crystal  symmetry  observed  theory  result
BaFe2O4  P21, No. 4  BaFe2O4 (hexagonal, P63/mmc): density 4.78 g/cm³ (298 K, X-ray)  r²SCAN+U  ρ 4.57 g/cm3; formation energy with respect to competing phases 12 meV atom⁻¹
TiO2  C2, No. 5  TiO2 (phase not stated): cohesive energy 6.45 eV per atom (heats of formation); TiO2 (rutile, P42/mnm): density 4.1 g/cm³ (powder)  r2SCAN  ρ 3.42 g/cm3; cohesive energy 6.71 eV/atom
TaAsP  C2/m, No. 12  -  r2SCAN  ρ 9.31 g/cm3; formation energy with respect to competing phases 53 meV atom⁻¹; cohesive energy 5.34 eV/atom; density of states at the Fermi energy 0.03 per eV per atom
ScNbTe3  P3m1  -  r²SCAN+rVV10  ρ 6.38 g/cm3; formation energy with respect to competing phases 169 meV atom⁻¹; cohesive energy 4.53 eV/atom
Mg2HfN2  R-3m  -  r²SCAN+rVV10  ρ 6.34 g/cm3; formation energy with respect to competing phases 107 meV atom⁻¹; cohesive energy 5.27 eV/atom; density of states at the Fermi energy 0.14 per eV per atom
Zn3MoO6  R3, No. 146  -  r2SCAN  ρ 5.98 g/cm3; formation energy with respect to competing phases 67 meV atom⁻¹; cohesive energy 4.49 eV/atom
ScNbO4  I41md, No. 109  -  r2SCAN  ρ 4.70 g/cm3; formation energy with respect to competing phases 38 meV atom⁻¹; cohesive energy 6.96 eV/atom
Ca4BiO4  I4/mmm, No. 139  -  rev-vdW-DF2  ρ 4.95 g/cm3; formation energy with respect to competing phases 137 meV atom⁻¹; density of states at the Fermi energy 0.14 per eV per atom
Sc3ZnB4  P-6m2, No. 187  -  r2SCAN  ρ 4.04 g/cm3; formation energy with respect to competing phases 89 meV atom⁻¹; cohesive energy 5.48 eV/atom; density of states at the Fermi energy 0.53 per eV per atom
CaTaS3  Pnma  -  r2SCAN  ρ 5.30 g/cm3; formation energy with respect to competing phases 127 meV atom⁻¹; cohesive energy 5.36 eV/atom; density of states at the Fermi energy 0.21 per eV per atom
FeSn2  I4/mcm, No. 140  -  r2SCAN  ρ 8.45 g/cm3; formation energy with respect to competing phases 124 meV atom⁻¹; cohesive energy 3.60 eV/atom; density of states at the Fermi energy 0.18 per eV per atom
κ-Ga2O3  -  Ga2O3 (alpha, R-3c): density 6.44 g/cm³  PBEsol  ρ 6.09 g/cm3; formation energy with respect to competing phases 12 meV atom⁻¹